DFT results

- NaSbO2 (space group R-3m): DFT-PBEsol elastic Debye temperature θ$_{D}$ 385.3 K
- cubic BiF$_{3}$: HSE06@PBE computed lowest direct bandgap 6.059 eV
- Ga$_{3}$P$_{2}$As (space group P3m1, #156), with the lattice vectors of In$_{3}$P$_{2}$As: PET-OMAD-S (machine-learned potential) shear modulus (VRH average) 32.07 GPa, Hill-averaged Young's modulus 65.41 GPa, elastic stiffness c11 67.33 GPa, elastic stiffness c12 1.89 GPa, elastic stiffness c13 -1.07 GPa, elastic stiffness c33 70.09 GPa
- BiGaS$_{3}$ (space group P2$_{1}$/m, #11): PET-OMat-S (machine-learned potential) V/N 27.4 Å3/atom
- TiTaW$_{2}$ (space group P4/mmm, #123): EAM (force field) elastic stiffness c44 121.2 GPa, Hill-averaged Poisson ratio 0.300, longitudinal sound velocity v$_{l}$ (polycrystalline) 4.877 km s⁻¹, shear sound speed (polycrystalline) 2.606 km s⁻¹, elastic Debye temperature θ$_{D}$ 339.2 K
- SnGe$_{5}$Te$_{3}$Se$_{3}$, sheet: HSEsol (remark: doubtful) ionization energy 4.52 eV
- LiBi (space group P4/mmm), +0.8% uniaxial strain along [100]: MACE-MPA-0 (machine-learned potential) V/N 24.2 Å3/atom
- La$_{3}$Ni$_{8}$B$_{6}$ (space group Fmmm, #69): DFT-PBE unit-cell edge length a 5.160 Å, b 9.603 Å, cell parameter along the c axis 16.88 Å
- ordered Zr$_{0.5}$Ti$_{0.5}$O$_{2}$ (space group C2/m, #12), +1.6% uniaxial deformation along [010]: DFT-PBEsol reciprocal of the direction-averaged inverse hole effective mass 2.683 m0, strain-induced change in total energy 2.053 meV atom⁻¹, σ$_{uniaxial}$ (tensile > 0) 3.335 GPa
- Sr$_{2}$ZrSnO$_{6}$ (space group C2/m, #12), +1.5% biaxial strain parallel to (001): rigid-ion Morse (force field) strain-induced change in total energy 5.206 meV atom⁻¹, mean biaxial stress (tension positive) 3.993 GPa
- ordered Sn$_{0.5}$Si$_{1.5}$GeC (space group Cm, #8), +1% biaxial strain parallel to (010): DFT-PBEsol density of electronic states g(E) within roughly 0.2 eV on either side of the Fermi level 0.258 states/eV per atom
- ordered Sn$_{0.5}$Si$_{0.25}$Ge$_{0.25}$O$_{2}$ (space group Immm, #71): PBE0@PBE computed lowest direct bandgap 3.610 eV
- Cu3Au-type NaPb$_{3}$: PET-MAD-S 1.6 (machine-learned potential) shear modulus (VRH average) 11.76 GPa, Hill-averaged Young's modulus 31.59 GPa, elastic stiffness c11 44.09 GPa, elastic stiffness c12 28.11 GPa, elastic stiffness c44 15.25 GPa, Hill-averaged Poisson ratio 0.343
- Pb3Cu3Sb2WO14 (space group P321): DFT-PBE V/N 15.6 Å3/atom
- In2GaAs3 (space group P63mc), -1% biaxial strain in the (0001) plane: PET-MAD-S 1.6 (machine-learned potential) strain-induced change in total energy 2.007 meV atom⁻¹, mean biaxial stress (tension positive) -1.252 GPa
- ordered W$_{0.5}$Mo$_{0.5}$Si$_{2}$ (space group P4/mmm, #123), +2% uniaxial deformation along [110]: DFT-PBE V/N 13.9 Å3/atom